Calculated properties

* Zn2STe(11-20) (space group R3m), t_film = 4.0 Å: PBEsol ionization energy 5.73 eV